orthorhombic lithium orthogermanate in Cmcm, #63 / PBEsol / orientationally averaged electronic relative permittivity ε_r,∞: 2.995 / n_∞ (orientational average): 1.731
monoclinic CoPd3Si4 in Pm, #6, aluminum dopant on a cobalt site (Al_{Co}), 1 in 4 / r2SCAN / electronic DOS in a window of about ±0.4 eV centered on the Fermi energy: 0.283 states/eV per atom